TiC/2.1 nm HfO$_{2}$/0.5 nm SiO$_{2}$ (O-plane vacancies: 3, contact-plane vacancies: 4, 2nd plane: 3 N) by drift-diffusion with the PBEsol/HSE06 barrier -> V$_{GS}$(th) 0.484 V
TiN on 1.8 nm HfO2 and 0.5 nm SiO2, oxygen plane with 3 N, contact plane with 4 Re by VASP (PBE) -> V$_{GS}$(th) 0.219 V, log₁₀ of the gate current density J$_{g}$ -2.33 A/cm², channel charge Q$_{ch}$/q 8.93 10¹²/cm², effective workfunction 4.41 eV
WC-gated 2 nm HfO$_{2}$ on 0.4 nm SiO$_{2}$ IL (Sc ×1 in cap plane, N ×3 in O plane) by drift-diffusion with the PBEsol/HSE06 barrier -> V$_{GS}$(th) 0.370 V, channel charge Q$_{ch}$/q 6.33 10¹²/cm²
HfN on 1.8 nm HfO2 and 0.7 nm SiO2, cap plane with 1 Zr, oxygen plane with 3 vacant, contact plane with 4 vacant, second plane with 1 vacant by our DFT code (LDA) -> V$_{GS}$(th) 0.194 V, effective workfunction 4.40 eV, work of separation per unit area 6.54 J/m²